Simulation summary

a free-standing (001) film of 12 cation layers cut from polar orthorhombic (Pca21) HfO2, polar axis c, with 1 × (F⁻ added on the positive face and O replaced by F on the negative face) per 26 Å² cell / r2SCAN on r2SCAN+rVV10 geometries (remark: not checked against measurements; rough, as the bare film leaves this phase) / reaction energy ΔEr of the bare film with HF, releasing H₂O, per pair of charges placed on the faces (negative if exothermic) -1.873 eV
gas-phase electron-impact dissociative ionization TiOCl₂ + e⁻ → O⁺ + TiCl₂ + 2e⁻ / ωB97M-V//ωB97X-D3(BJ) (remark: not checked against measurements) / reaction threshold energy from thermochemistry at 0 K 20.06 eV
the reaction SiI2OCH(CH2N(CH3)2)(CH3)* → dmap* + SiI2* on Ni-terminated δ-Ni2Si(100) (axes b < a < c), dmap: 1-dimethylamino-2-propoxide / optB88-vdW//rev-vdW-DF2 (remark: not checked against measurements; a bond is so stretched that an adsorbate may be little more than its pieces) / reaction energy relative to isolated adsorbed species, without coadsorbate interactions 0.24 eV
wurtzite AlN with 16.7% Mg and 16.7% Hf on the cation sublattice, unstressed single-domain crystal, disorder represented by a single Al₃₂Mg₈Hf₈N₄₈ quasirandom cell / DFT-PBEsol (remark: not checked against measurements) / elastic tensor component C11 292 GPa / elastic tensor component C12 136 GPa / elastic tensor component C13 120 GPa / elastic tensor component C33 209 GPa / elastic tensor component C44 92 GPa
AlN, B interstitial / r2SCAN with HSE06 band edges (remark: a lower state may be missing) / E_ZPL (electron capture, initial charge +2) 2.97 eV / Franck–Condon relaxation energy on electron trapping by the +2 charge state 1.34 eV / luminescence band width at 300 K for capture of an electron by the defect with charge +2 0.78 eV
amorphous In-Zn oxide (In:Zn = 1:5), O atom (bonded to 1 In and 3 Zn at 1.92 to 2.16 Å), defect-free, quenched sample 2 / r2SCAN with semicore states (remark: such values missed their lab check; a learned potential made the glass) / NQCC C_Q for ¹⁷O 2.50 MHz
β-phase Si₃N₄ (0001) surface with areal densities of 6.0 NH₂/nm² and 6.0 NH/nm², band of the bend of NH bonded to two Si (mixed with the antisymmetric Si-N stretch of NH bonded to two Si; the higher in wavenumber of 2 such; 9 modes per cell), cell area 1.5 nm² / rev-vdW-DF2 (remark: not checked against measurements) / IR intensity per cell from the dynamic dipole normal to the surface 110 km/mol
hexagonal Laves phase LuOs₂ / RPBE + Boltzmann transport (remark: the same calculation in r2SCAN missed its lab check; the mean free path is too short for Boltzmann transport to be reliable) / phonon-limited electrical resistivity along a at 295 K 115 micro-ohm cm / electrical resistivity due to phonon scattering at 295 K, current along c 45.2 micro-ohm cm / orientationally averaged phonon-limited resistivity at 295 K 76.0 micro-ohm cm
the reaction acac* + CH3CH2OH* → Hacac* + CH3CH2O* on Mo(110), Hacac: acetylacetone (enol), acac: acetylacetonate / RPBE//rev-vdW-DF2 (remark: a lower minimum lies just before the saddle) / activation energy relative to the separately adsorbed reactants 0.39 eV
gaseous tetrafluoroethylene (C2F4), C atom (bonded to 2 F and C; one of 2 alike), molecule in isolation / HSE06 ΔSCF on r2SCAN+rVV10 geometries / vacuum-referenced C 1s core-level binding energy calibrated against one experimental peak 296.51 eV / ΔEB(C 1s) relative to C bound to 4 H in CH₄(g) 5.67 eV
clean W(110), reaction HfCp(NMe2)3 → Hf(C5H5)(NMe2)2* + NMe2* (HfCp(NMe2)3 = (cyclopentadienyl)tris(dimethylamido)hafnium) at a full inhibitor layer of butylamine (bound by BuNH2 → C4H10N* + ½ H2; 6.1 per nm²), 1.48 nm² supercell / optB88-vdW//r2SCAN+rVV10 (remark: not checked against measurements; a surface atom is drawn up, over an unknown barrier; from a constrained structure, not a true saddle) / ETS relative to the separated reactants 9.94 eV / energy barrier with respect to the adsorbed state 10.75 eV / ΔETS = ETS(with inhibitor) − ETS(without inhibitor), best site on each surface 12.18 eV
a-InGaZnO₄ (low density, 4.75 g/cc), Zn atom (neighbours O at 1.86, 1.88 and 1.91 Å; nearest metal Ga at 3.06 Å; 4.62 Å from the defect) at an O vacancy (charge +1; the missing O was bonded to 1 Ga and 2 Zn; nearest metals Ga at 1.8 Å, Zn at 2.6 Å, Zn at 2.8 Å, In at 3.0 Å and Ga at 3.7 Å) / DFT-r2SCAN (remark: a learned potential made the glass; this form is never the stable one in HSE06) / site-projected s spin magnetisation (PAW sphere) 0.004 electrons / p spin population ρp inside the atom's PAW sphere 0.003 electrons / d-projected spin population within the atomic PAW sphere 0.001 electrons
bare C54-TiSi2(001) versus amorphous HfO2 with 6.7 OH per nm², initial uptake of MoO2Cl2 with no inhibitor, precursor at 10 Pa / transition-state theory on r2SCAN+rVV10 (no better than guessing on published processes) (remark: this method missed its lab check on sticking probabilities; first steps on ideal surfaces, not a film's selectivity; one patch of a glass that a learned potential made; the slab has a lower form; this approach missed its lab check on selectivity; uptake on TiSi2(001) may be too high) / log₁₀ of the uptake-rate ratio of TiSi₂(001) to HfO₂ at 250 °C 0.0 / log₁₀ of the uptake-rate ratio of TiSi₂(001) to HfO₂ at 400 °C 0.0 / log₁₀ of the uptake-rate ratio of TiSi₂(001) to HfO₂ at 550 °C 0.0
bare TiN(100), reaction Mo(PhEt)2 → C16H19Mo* + H* (by C-H scission, on the surface's metal atoms; Mo(PhEt)2 = bis(ethylbenzene)molybdenum) at a full inhibitor layer of acetylacetone (enol) (bound by Hacac → C5H7O2* + ½ H2; 3.4 per nm²), less one molecule per cell,, 1.78 nm² cell, gas at 10 Pa / transition-state theory on r2SCAN+rVV10 (remark: not checked against measurements; a product has no bond to the surface, and might desorb; its electronic state is in doubt; with estimated vibrations) / log10(k_rev/s⁻¹) at 250 °C 7.6
wurtzite AlN with 8.33% In and 8.33% Lu on the cation sublattice, unstressed single-domain crystal, disorder represented by a single Al₄₀In₄Lu₄N₄₈ quasirandom cell / DFT (LDA) (remark: not checked against measurements) / elastic tensor component C11 342 GPa / elastic tensor component C12 142 GPa / elastic tensor component C13 118 GPa / elastic tensor component C33 320 GPa / elastic tensor component C44 98 GPa
Sc3Cu4Si4 (Immm), r2SCAN structure, axes a < b < c / LAK + Boltzmann transport with a constant mean free path (remark: the same calculation in r2SCAN missed its lab check; a component's sign depends on the scattering that is assumed; so anisotropic that a polycrystal's value can lie far from the mean) / low-field Hall coefficient R0 for H ∥ a at T = 295 K 8.20 ×10⁻¹⁰ m³/C / ordinary Hall effect (OHE) coefficient in a weak b-axis magnetic field at 295 K (negative for electrons) 1.98 ×10⁻¹⁰ m³/C / ordinary weak-field Hall coefficient at 295 K with the field along the c axis (negative for electron-like carriers) 12.5 ×10⁻¹⁰ m³/C / directionally averaged low-field Hall coefficient R0 at T = 295 K 7.55 ×10⁻¹⁰ m³/C
F-decorated O vacancy close to the interface of Si₄O₅N₂ on Si(001), 0.3 Å into the a-Si₄O₅N₂ from interface 1 / HISS (remark: one site in one model; not checked against measurements) / binding energy of F relative to a free F atom (positive if bound), charge state 0 before and after binding 4.60 eV / fluorine binding energy referenced to the free atom for a Fermi level in the middle of the silicon band gap (positive when bound) 4.60 eV / binding energy relative to an isolated F atom with the Fermi level at the Si conduction band minimum (positive = bound) 4.80 eV
C (Fd-3m), interstitial Mg / DFT-HSE06 (remark: the carriers may be the host's own; a lower state may be missing; this method missed its lab check on levels) / photoluminescence linewidth at 300 K for recombination of a valence-band hole with the defect in charge state 0 0.45 eV
gas-phase dissociative electron attachment e⁻ + GaMe2I → GaMeI + CH3⁻ / ωB97M-V//ωB97X-D3(BJ) (remark: not checked against measurements) / reaction threshold energy from thermochemistry at 0 K 3.08 eV
ε-TaN (P-62m), r2SCAN-relaxed structure / DFT-r2SCAN / vF (Fermi-surface average) 7.76 ×10⁵ m/s
wurtzite Al₀.₆₇Sc₀.₃₃N(0001) thin-film capacitor with its top and bottom Pt(111) electrodes shorted together, 8 cation planes thick, ordered alloy with zigzag chains of the rarer cation, fcc Pt strained to fit the film, abrupt single-domain model, with 1/3 N added for each outermost cation at its top interface, polarized toward the top interface / RPBE on r2SCAN+rVV10 geometries (remark: not checked against measurements) / Δ(E_CBM − EF) at the top interface relative to the stoichiometric termination -0.04 eV
anatase (TiO₂)_8 containing 1 substitutional Ce at Ti positions, stress-free, space group Cmm2, the ideal anatase cell's axes a ≤ b / DFT (LDA) (remark: not checked against measurements; functionals give different space groups; includes local shifts around the defects) / mean polar displacement Δ_Ti along a 0.000 Å / average b-axis polar displacement of titanium atoms 0.000 Å / average Ti polar off-centering along c 0.054 Å
surface reaction RhCl(PF₃)₂(ads) + H(ads) → Rh(PF₃)₂(ads) + HCl(ads) on Al/Rh-terminated RhAl(110) / optB88-vdW//rev-vdW-DF2 (remark: the same calculation in rev-vdW-DF2 missed its lab check; only an estimate, as no saddle converged; the top lies below the separated reactants or products) / activation energy relative to the separately adsorbed reactants 0.50 eV
amorphous Si₂N₂O surface terminated with 1.7 NH₂, 3.4 OH and 3.4 NH groups per nm², reaction O-H* + SiH4 → O-SiH3* + H2, 1.18 nm² supercell / r2SCAN+rVV10 (remark: not checked against measurements; its edge-sharing tetrahedra may be unusually reactive; one patch of a glass that a learned potential made; the slab has a lower form) / reaction energy to the fully separated products, referenced to the separated reactants -1.01 eV